[r2SCAN] an O vacancy near the interface of SiO2 on 4H-SiC(11-20), 4.7 Å into the amorphous SiO2 from interface 2, at a site bonded to 2 Si, Fermi level at the VBM of 4H-SiC, against O2 molecules (remark: one site in one model; not checked against measurements): formation energy (charge +1) = 5.75 eV, formation energy (charge 0) = 5.44 eV
[r2SCAN+rVV10//rev-vdW-DF2] CH3CH2CHC adsorbate on the silicon-terminated (111) face of TiSi2 in the C54 structure (remark: the same calculation in rev-vdW-DF2 missed its lab check): formation energy (against CH4(g) and H2(g)) = 3.79 eV
[optB88-vdW//rev-vdW-DF2] CH2CCHCC adsorbed on the (010) surface of ScSi with mixed Sc/Si termination (lattice parameters c < a < b) (remark: the same calculation in rev-vdW-DF2 missed its lab check): formation energy (against CH4(g) and H2(g)) = 6.43 eV
[r2SCAN+rVV10//rev-vdW-DF2] CCHCHCHC adsorbed on the Al/Co-terminated CoAl(110) surface (remark: the same calculation in rev-vdW-DF2 missed its lab check; the energy of spin polarization is rev-vdW-DF2's; the slab's lower magnetic state isn't used): formation energy (against CH4(g) and H2(g)) = 5.30 eV
[r2SCAN+rVV10//rev-vdW-DF2] PO on Ir(211) (remark: the same calculation in rev-vdW-DF2 missed its lab check): formation energy (against H2O(g), PH3(g) and H2(g)) = -2.91 eV
[RPBE//rev-vdW-DF2] Pt(CH3) on Pt(111) (remark: the same calculation in rev-vdW-DF2 missed its lab check): formation energy (against Pt(s), CH4(g) and H2(g)) = 1.28 eV
[r2SCAN+rVV10//rev-vdW-DF2] SiHF2 adsorbed on Mo(111) (remark: the same calculation in rev-vdW-DF2 missed its lab check): formation energy (against HF(g), SiH4(g) and H2(g)) = -5.07 eV
[r2SCAN+rVV10//rev-vdW-DF2] HfBr/HfSi(210) adsorption system (Si-terminated surface, crystal axes chosen so that b < c < a) (remark: the same calculation in rev-vdW-DF2 missed its lab check): formation energy (against Hf(s), HBr(g) and H2(g)) = -1.34 eV
[RPBE//rev-vdW-DF2] SiH on Rh(111) (remark: the same calculation in rev-vdW-DF2 missed its lab check): formation energy (against SiH4(g) and H2(g)) = -1.40 eV
[HSE06] O vacancy close to the SiO2/GaN interface for the two polar orientations of GaN, SiO2/GaN interface #2 (N-polar, (000-1)), 4.1 Å on the amorphous SiO2 side, bonded to 2 Si, E_F at the valence-band top of GaN, O2 molecules as reference (remark: one site in one model; not checked against measurements): formation energy (charge +2) = 3.10 eV, formation energy (charge +1) = 4.19 eV, formation energy (charge 0) = 5.00 eV
[HSE06] interstitial H near the interface of Si4O5N2 on Si(001), 0.4 Å into the Si from interface 2, bonded to 1 Si at charge +1, bonded to 1 Si at charge -1, Fermi level at the VBM of Si, against H2 molecules (remark: one site in one model; not checked against measurements): formation energy (charge +1) = 0.05 eV, formation energy (charge 0) = 0.94 eV, formation energy (charge -1) = 1.96 eV
[HISS] F_i in amorphous InGaZnO4 generated with a cooling rate of 270 K/ps, site occupied as fluoride at defect charge -1, F bound 2.04 Å from Zn and 2.15 Å from In, electron chemical potential at the CBM, ½F2 reference state (remark: a learned potential made the glass; not checked against measurements; one site in one model): formation energy (charge -1) = -4.18 eV
[RPBE//rev-vdW-DF2] SiH3 adsorbed on Ru(0001) with an O precoverage of 7.9 nm⁻², lateral cell area: 1.02 nm² (remark: the same calculation in rev-vdW-DF2 missed its lab check on clean surfaces): formation energy (against SiH4(g) and H2(g)) = -1.01 eV, change in adsorption energy from the clean surface (positive if weaker) = 0.94 eV
[RPBE//rev-vdW-DF2] surface-bound Ti(CH3)Cl on aluminum-terminated Al3Ti(110) (remark: the same calculation in rev-vdW-DF2 missed its lab check): formation energy (against Ti(s), CH4(g), HCl(g) and H2(g)) = -0.97 eV
[r2SCAN] N_O defect in a-In-Ga-Zn-O with a cation ratio of In:Ga:Zn = 2:1:2, oxygen position formerly bound to zinc (1.98 Å) and indium (2.08, 2.09 Å), electron chemical potential at the CBM, atomic references ½N2 and ½O2 (remark: a learned potential made the glass; not checked against measurements, and a related check on crystals missed; a single hole may be bound too weakly; one site in one model): formation energy (charge 0) = 4.45 eV
[RPBE//rev-vdW-DF2] surface-bound CH2CHCH2 on silicon-terminated CoSi2(111) (remark: the same calculation in rev-vdW-DF2 missed its lab check): formation energy (against CH4(g) and H2(g)) = 3.50 eV
[r2SCAN+rVV10//rev-vdW-DF2] Ta(CH3)2Cl adsorbed on (10-11)-oriented ε-TaN terminated by nitrogen atoms (remark: the same calculation in rev-vdW-DF2 missed its lab check): formation energy (against Ta(s), CH4(g), HCl(g) and H2(g)) = -1.94 eV
[HSE06 (relaxed in HSE06)] O interstitial in amorphous Ga-Zn-O (Ga:Zn = 1:5), peroxide configuration when the defect charge is 0, one O coordinated to Zn at 1.93 and 2.08 Å, the other to Zn at 1.94 and 1.98 Å, Fermi energy at the conduction band edge, relative to ½O2 (remark: a learned potential made the glass; not checked against measurements, and a related check on crystals missed; one site in one model; a lower form of another sort isn't counted): formation energy (charge -1) = 0.32 eV
[DD-PBE0] interstitial H in amorphous In-Ga-Zn oxide (In:Ga:Zn = 5:1:6), mean over sites, Fermi level at the conduction band minimum, against ½H2 (remark: a learned potential made the glass; not checked against measurements; some of its traps are shallow in r2SCAN, and may ionise in a larger cell): formation energy (charge -1) = 0.36 eV
[rev-vdW-DF2] atomic H adsorbed on Al/Ni-terminated NiAl(110) precovered with 3.7 (Cp) per nm², 1.64 nm² cell (remark: this method missed its lab check on clean surfaces): formation energy (against H2(g)) = -0.29 eV
[optB88-vdW//rev-vdW-DF2] surface-bound CH3CHCHN(CH2)CH2 on silicon-terminated NiSi2(111) (remark: the same calculation in rev-vdW-DF2 missed its lab check): formation energy (against CH4(g), NH3(g) and H2(g)) = 3.96 eV
[rev-vdW-DF2] RuCl2(CO) adsorbed on Ru/Si-terminated CsCl-type RuSi(110) (remark: this method missed its lab check): formation energy (against Ru(s), CH4(g), H2O(g), HCl(g) and H2(g)) = 0.11 eV
[HISS] H interstitial near the amorphous SiO2/amorphous InGaZnO4 interface, 0.3 Å deep in amorphous SiO2 measured from interface 2, site bonded to 1 O for charge +1 and to 1 In + 1 Zn for charge -1, Fermi level at the VBM of amorphous InGaZnO4, H2 molecules as reservoir (remark: one site in one model; its depth differs with its charge; not checked against measurements): formation energy (charge +1) = -3.59 eV
[HSE06] Ga on As's site near the interface of pseudomorphic Al0.25Ga0.75As on GaAs(001), 4.9 Å into the Al0.25Ga0.75As from interface 1, at a site bonded to 1 Al + 3 Ga, Fermi level at the VBM of GaAs, against α-Ga and grey As (remark: one site in one model; a hybrid's energy for a metal is a doubtful reference; not checked against measurements): formation energy (charge +1) = 2.91 eV, formation energy (charge 0) = 2.91 eV, formation energy (charge -1) = 3.30 eV, formation energy (charge -2) = 4.05 eV
[DD-PBE0] substitutional F on the O site in amorphous In-Ga-O (In:Ga = 1:1), oxygen position formerly bound to gallium (1.83 Å) and indium (2.09, 2.10 Å), electron chemical potential at the CBM, atomic references ½F2 and ½O2 (remark: a learned potential made the glass; not checked against measurements; one site in one model): formation energy (charge +1) = -0.15 eV
[RPBE//rev-vdW-DF2] SiBr2I/TiSi(210) adsorption system (Si-terminated surface, crystal axes chosen so that b < c < a) (remark: the same calculation in rev-vdW-DF2 missed its lab check; some starts fell apart, so it may be short-lived): formation energy (against HBr(g), SiH4(g), HI(g) and H2(g)) = -2.84 eV
[optB88-vdW//rev-vdW-DF2] SiH2N(C(CH3)(NCH(CH3)2))(CH(CH3)2) adsorbed on Ni/Si-terminated NiSi(010) (axes b < a < c) (remark: the same calculation in rev-vdW-DF2 missed its lab check): formation energy (against CH4(g), NH3(g), SiH4(g) and H2(g)) = 3.82 eV
[rev-vdW-DF2] surface-bound PF on IrSi (011) in the b < a < c axis setting, Si-terminated (remark: this method missed its lab check): formation energy (against HF(g), PH3(g) and H2(g)) = -1.57 eV
[r2SCAN] single water molecule incorporated molecularly or as two hydroxyl groups in amorphous indium gallium zinc oxide (In:Ga:Zn = 2:1:3), at a site beside a void where it rests at charge 0 as two hydroxyls, with O bonded to Zn at 1.97 Å, Zn at 2.08 Å, In at 2.26 Å, and O bonded to Ga at 1.84 Å, Zn at 2.04 Å, Fermi level at the conduction band minimum, against water vapour (remark: a learned potential made the glass; not checked against measurements, and a related check on crystals missed; without dispersion; one site in one model): formation energy (charge 0) = -1.07 eV
[optB88-vdW//rev-vdW-DF2] HfCp adsorbed on Hf/N-terminated HfN(100) (remark: the same calculation in rev-vdW-DF2 missed its lab check; the program warned about an electronic state): formation energy (against Hf(s), CH4(g) and H2(g)) = 5.06 eV
[optB88-vdW//rev-vdW-DF2] CH3C(CH2)2NH2(ads) on β-Mo2N(001) (Mo/N-term.) (remark: the same calculation in rev-vdW-DF2 missed its lab check): formation energy (against CH4(g), NH3(g) and H2(g)) = 1.37 eV
[HISS] F_O defect in a-In-Ga-Zn-O with a cation ratio of In:Ga:Zn = 1:4:1, site: O, original coordination: 3 Ga (1.90, 1.90, 1.92 Å), Fermi level: CBM, reference states: ½F2 and ½O2 (remark: a learned potential made the glass; not checked against measurements; one site in one model; may include the glass's own relaxation): formation energy (charge +1) = 0.29 eV